Simulation summary

* HfH(cyclo[CCHCHCHCH])Cl adsorbed on Hf/N-terminated HfN(100): rev-vdW-DF2 closest Hf(ads)–N(surf) contact 2.18 angstrom, shortest bond from adsorbate Hf to surface Hf 3.18 angstrom, closest C(ads)–Hf(surf) contact 2.30 angstrom, closest Cl(ads)–Hf(surf) contact 2.68 angstrom, closest H(ads)–Hf(surf) contact 2.02 angstrom, max. Hf-C bond length (adsorbate) 2.55 angstrom